InAgBa4 in No. 15 | DFT (r2SCAN) | magnetic moment: 0.01 μB/atom
ZnLa3 in No. 123 | DFT (r2SCAN) | magnetic moment: 0.00 μB/atom
YGdH2I4 in No. 187 | r²SCAN+rVV10 | magnetic moment: 0.00 μB/atom
KCuCO3F in No. 26 | r²SCAN+U | magnetic moment: 0.00 μB/atom
VTe2 in No. 12 | r²SCAN+rVV10 | magnetic moment: 0.43 μB/atom
Co8Fe in No. 139 | DFT (r2SCAN) | magnetic moment: 1.94 μB/atom
HTB-FeF3 in Cmcm | r²SCAN+U | magnetic moment: 0.00 μB/atom
Al3Co2Mg in No. 123 | DFT (r2SCAN) | magnetic moment: 0.23 μB/atom
lacunar spinel GeV4S8 | DFT (r2SCAN) | magnetic moment: 0.00 μB/atom
ULiCl6 in No. 5 | r²SCAN+rVV10 | magnetic moment: 0.12 μB/atom
Fe4Sr4O11 in No. 65 | r²SCAN+U | magnetic moment: 0.00 μB/atom
Ti2EuNaO6 in No. 31 | DFT (r2SCAN) | magnetic moment: 0.60 μB/atom
Am3Cr4CeO12 in No. 6 | r²SCAN+U | magnetic moment: 0.95 μB/atom
BaSrCa2In2 in P-3m1 | DFT (r2SCAN) | magnetic moment: 0.26 μB/atom
Nb2BiO6 in No. 12 | DFT (r2SCAN) | magnetic moment: 0.00 μB/atom
Ga2VNb3C2 in No. 156 | DFT (r2SCAN) | magnetic moment: 0.00 μB/atom
PuYbBa2O6 in No. 12 | DFT (r2SCAN) | magnetic moment: 0.40 μB/atom
Co3Ni2Ga3 in Pm | DFT (r2SCAN) | magnetic moment: 0.66 μB/atom
Cr3Co13 in Amm2 | DFT (r2SCAN) | magnetic moment: 1.21 μB/atom
Ni6CrNb in No. 25 | DFT (r2SCAN) | magnetic moment: 0.00 μB/atom
Fr2VI5 in Fmm2 | r²SCAN+U+rVV10 | magnetic moment: 0.00 μB/atom
GaIr4Ti5 in No. 123 | DFT (r2SCAN) | magnetic moment: 0.03 μB/atom
PuCd2RbCl8 in No. 2 | r²SCAN+rVV10 | magnetic moment: 0.42 μB/atom
VTlRb2Cl6 in No. 11 | r²SCAN+U+rVV10 | magnetic moment: 0.00 μB/atom